Calculated properties

Calculations on the reaction Ru(C6H6)(chd)(g) + 5 CH3CH2OH(g) → Ru(s) + 5 CH3CHO(g) + 6 C2H4(g) (chd: 1,3-cyclohexadiene) with CCSD(T) with measured sublimation enthalpies yield an enthalpy change of the reaction at 298 K of 4.27 eV.
With ωB97M-V with measured sublimation enthalpies, we obtain for MoBr$_4$(g) + 2 CH$_3$CH$_2$OH(g) → Mo(s) + 2 CH$_3$CHO(g) + 4 HBr(g) (remark: this method missed its lab check) an enthalpy change of the reaction at 298 K of 1.18 eV.
Calculations on the reaction Rh(acac)(cod)(g) + 3/4 CH3CH2OH(g) → Rh(s) + 7/4 CH2CO(g) + 5 C2H4(g) + CO(g) (acac: acetylacetonate, cod: 1,5-cyclooctadiene) with ωB97M-V with measured sublimation enthalpies (remark: this method missed its lab check) yield an enthalpy change of the reaction at 298 K of 5.03 eV.
With ωB97M(2) with measured sublimation enthalpies and rev-vdW-DF2's formation energy of the solid, we obtain for the reaction Ta(N(CH3)2)5(g) + 3 Al(CH3CH(CH2)CH3)3(g) → Al3Ta(s) + 9/2 CH3CH(CH3)CH3(g) + 9/2 CH3C(CH2)CH3(g) + 5 CH3NCH2(g) + 5/2 H2(g) (remark: the same calculation in ωB97M-V missed its lab check) an enthalpy change of the reaction at 298 K of 5.80 eV.
With ωB97M-V with measured sublimation enthalpies and rev-vdW-DF2's formation energy of the solid, we obtain for the reaction 3 Ir(EtCp)(cod)(g) + 5 SiH3N(CH3)2(g) → Ir3Si5(s) + 3 cyclo[C(CHCH3)CHCHCHCH](g) + 3 CHCCCH(g) + 17/2 C2H2(g) + 5 HCN(g) + 28 H2(g) (cod: 1,5-cyclooctadiene) (remark: this method missed its lab check) an enthalpy change of the reaction at 298 K of 41.88 eV.
With ωB97M(2) with measured sublimation enthalpies, we obtain for the reaction of IrH(CO)$_4$ vapor with 2 equiv of O$_2$ gas yielding solid iridium, 4 equiv of CO$_2$ gas and 1/2 equiv of H$_2$ gas (remark: the same calculation in ωB97M-V missed its lab check) an enthalpy change of the reaction at 298 K of -9.33 eV.
Calculations on the reaction 3/2 [RhCl(CO)2]2(g) + 11/2 SiH3N(CH3)2(g) → Rh3Si4(s) + 11/2 CH3NCH2(g) + 3/2 SiCl2(g) + 6 CO(g) + 11 H2(g) with ωB97M(2) with measured sublimation enthalpies and rev-vdW-DF2's formation energy of the solid (remark: the same calculation in ωB97M-V missed its lab check) yield an enthalpy change of the reaction at 298 K of 5.40 eV.
With ωB97M(2) with measured sublimation enthalpies and rev-vdW-DF2's formation energy of the solid, we obtain for the reaction MoCl5(g) + 13/2 Si2Cl6(g) → MoSi2(s) + 11 SiCl4(g) (remark: the same calculation in ωB97M-V missed its lab check) an enthalpy change of the reaction at 298 K of -7.24 eV.
Calculations on the reaction 2 Ir(EtCp)(cod)(g) + 9 Al(N(CH3)2)3(g) → Ir2Al9(s) + 27 CH3NCH2(g) + 15 C2H4(g) + 9/2 H2(g) (cod: 1,5-cyclooctadiene) with CCSD(T) with measured sublimation enthalpies and rev-vdW-DF2's formation energy of the solid yield an enthalpy change of the reaction at 298 K of 36.30 eV.
Calculations on the reaction 1/2 [Cu(iPr-amd)]2(g) + 25/6 [AlH(CH3)2]2(g) → CuAl2(s) + 1/3 Al(iPr-amd)(CH3)2(g) + 2/3 AlH2(iPr-amd)(g) + 16/3 Al(CH3)3(g) + 7/2 H2(g) (iPr-amd: N,N'-diisopropylacetamidinate) with ωB97M-V with measured sublimation enthalpies and rev-vdW-DF2's formation energy of the solid (remark: this method missed its lab check) yield an enthalpy change of the reaction at 298 K of 0.60 eV.
With ωB97M-V with measured sublimation enthalpies and rev-vdW-DF2's formation energy of the solid, we obtain for the reaction 2 RuCl4(g) + 7/2 Si2H6(g) → Ru2Si3(s) + 4 SiCl2(g) + 21/2 H2(g) (remark: this method missed its lab check) an enthalpy change of the reaction at 298 K of -10.71 eV.
Calculations on the reaction Ta(CH3)3Cl2(g) + H2(g) → Ta(s) + 3 CH3(g) + 2 HCl(g) with CCSD(T) with measured sublimation enthalpies yield an enthalpy change of the reaction at 298 K of 5.84 eV.
With ωB97M(2) with measured sublimation enthalpies and rev-vdW-DF2's formation energy of the solid, we obtain for the reaction TaCl$_5$(g) + 9/2 Si$_2$H$_6$(g) → TaSi$_2$(s) + 5/2 SiCl$_2$(g) + 9/2 H$_2$(g) + 9/2 SiH$_4$(g) (remark: the same calculation in ωB97M-V missed its lab check) an enthalpy change of the reaction at 298 K of 0.88 eV.
Calculations on Ni(CO)$_4$(g) + 2 SiH$_4$(g) → NiSi$_2$(s) + 4 CO(g) + 4 H$_2$(g) with ωB97M-V with measured sublimation enthalpies and rev-vdW-DF2's formation energy of the solid (remark: this method missed its lab check) yield an enthalpy change of the reaction at 298 K of -0.60 eV.
Calculations on the reaction 3 Ni(acac)2(g) + AlCl3(g) + 9/2 H2(g) → Ni3Al(s) + 6 CH3CCC(CH3)O(g) + 3 HCl(g) + 6 H2O(g) (acac: acetylacetonate) with ωB97M(2) with measured sublimation enthalpies and rev-vdW-DF2's formation energy of the solid (remark: the same calculation in ωB97M-V missed its lab check) yield an enthalpy change of the reaction at 298 K of 12.76 eV.
With CCSD(T) with measured sublimation enthalpies and rev-vdW-DF2's formation energy of the solid, we obtain for the reaction Ru(dmbd)(CO)3(g) + 6 Al(C2H5)3(g) → RuAl6(s) + dmbd(g) + 9 C2H4(g) + 9 C2H6(g) + 3 CO(g) (dmbd: 2,3-dimethylbutadiene) an enthalpy change of the reaction at 298 K of 0.43 eV.
With ωB97M-V with measured sublimation enthalpies and rev-vdW-DF2's formation energy of the solid, we obtain for the reaction Co(CH2CHCH2)(CO)3(g) + Si2H6(g) → CoSi2(s) + CH3CHCH2(g) + 3 CO(g) + 5/2 H2(g) (remark: this method missed its lab check) an enthalpy change of the reaction at 298 K of -2.34 eV.
Calculations on the reaction 2 Ni(acac)2(g) + 1/2 Si2Cl6(g) + 31/2 H2(g) → Ni2Si(s) + 10 C2H4(g) + 3 HCl(g) + 8 H2O(g) (acac: acetylacetonate) with CCSD(T) with measured sublimation enthalpies and rev-vdW-DF2's formation energy of the solid yield an enthalpy change of the reaction at 298 K of 1.03 eV.
Calculations on the reaction Rh(CH2CHCH2)3(g) + 3/2 Al(CH3)2Cl(g) → RhAl(s) + 1/2 AlCl3(g) + 3 CH3CHCH2(g) + 3/2 C2H2(g) + 3/2 H2(g) with ωB97M(2) with measured sublimation enthalpies and rev-vdW-DF2's formation energy of the solid (remark: the same calculation in ωB97M-V missed its lab check) yield an enthalpy change of the reaction at 298 K of 0.77 eV.
Calculations on the reaction TiBr4(g) + 7/2 [AlI3]2(g) + 13/2 H2(g) → Al3Ti(s) + 4 AlBrI2(g) + 13 HI(g) with ωB97M-V with measured sublimation enthalpies and rev-vdW-DF2's formation energy of the solid (remark: this method missed its lab check) yield an enthalpy change of the reaction at 298 K of 13.79 eV.
Calculations on the reaction NbH3Cp2(g) + 43/12 SiH2I2(g) → NbSi2(s) + 19/12 SiI4(g) + 10/3 CH3CCH(g) + 3 H2(g) + 5/6 HI(g) with CCSD(T) with measured sublimation enthalpies and rev-vdW-DF2's formation energy of the solid yield an enthalpy change of the reaction at 298 K of 3.20 eV.
With CCSD(T) with measured sublimation enthalpies and rev-vdW-DF2's formation energy of the solid, we obtain for the reaction IrH(PF3)4(g) + 5 AlH3(N(CH3)3)(g) → IrAl(s) + 4 AlF3(g) + 5 N(CH3)3(g) + 2 H2(g) + 4 PH3(g) an enthalpy change of the reaction at 298 K of -9.10 eV.
With ωB97M(2) with measured sublimation enthalpies and rev-vdW-DF2's formation energy of the solid, we obtain for the reaction 31 Ni(tmeda)Cl2(g) + 6 Si2Cl6(g) + 49 H2(g) → Ni31Si12(s) + 31 tmeda(g) + 98 HCl(g) (tmeda: tetramethylethylenediamine) (remark: the same calculation in ωB97M-V missed its lab check) an enthalpy change of the reaction at 298 K of 49.27 eV.
With ωB97M(2) with measured sublimation enthalpies and rev-vdW-DF2's formation energy of the solid, we obtain for the reaction 3 MoH2Cp2(g) + SiH3N(CH3)2(g) → Mo3Si(s) + 6 CpH(g) + CH3NCH2(g) + 2 H2(g) (remark: the same calculation in ωB97M-V missed its lab check) an enthalpy change of the reaction at 298 K of 0.82 eV.